compound & symmetry & case & functional & remark & result \\
\hline
Ca3Zn4Si4 & Immm & - & DFT (r2SCAN) & - & net magnetic moment 0.0 μB per atom \\
La16RuO16Se3S8 & Cm & (023) surface & DFT (r2SCAN) & - & surface energy 0.7 J/m² \\
TaDySr$_2$O$_6$ & P2$_1$/c & - & HSE06 (on a learned potential's structures, which DFT didn't relax again where its forces were small, with any size correction from that potential's own relaxations, and in HSE06's lattice) & here with no correction for the supercell's size & migration barrier for O by vacancies along the easiest path, by HSE06 1.07 eV \\
PtFe$_4$ & I4/m & V$_{Fe}$[0] defect, iron chemical potential at its upper limit & DFT (r2SCAN) & - & formation energy 1.7 eV \\